Simulation summary

When conduction-band electrons in AgRhS2 in P2_1/m, No. 11 is calculated with HSE06 with spin–orbit coupling, the (PF/τ)_max (300 K) is 14 ×10¹⁰ W/(m K² s), the (PF/τ)_max (600 K) is 40 ×10¹⁰ W/(m K² s) and the (PF/τ)_max (900 K) is 71 ×10¹⁰ W/(m K² s).
We ran r2SCAN with spin–orbit coupling on holes in ordered Mg0.5Hg0.5O in R-3m, No. 166 and found that its (PF/τ)_max (300 K) is 16 ×10¹⁰ W/(m K² s), its (PF/τ)_max (600 K) is 46 ×10¹⁰ W/(m K² s) and its (PF/τ)_max (900 K) is 73 ×10¹⁰ W/(m K² s).
We ran HSE06 with spin–orbit coupling on holes in ZnAl2Se3S in P1 and found that its (PF/τ)_max (300 K) is 22 ×10¹⁰ W/(m K² s), its (PF/τ)_max (600 K) is 43 ×10¹⁰ W/(m K² s) and its (PF/τ)_max (900 K) is 53 ×10¹⁰ W/(m K² s).
We ran r2SCAN with spin–orbit coupling on holes in RbAu(SeO4)2 in C2/m, No. 12 (remark: The holes are so heavy that they may hop rather than move in bands, which the calculation assumes) and found that its (PF/τ)_max (300 K) is 13 ×10¹⁰ W/(m K² s), its (PF/τ)_max (600 K) is 16 ×10¹⁰ W/(m K² s) and its (PF/τ)_max (900 K) is 15 ×10¹⁰ W/(m K² s).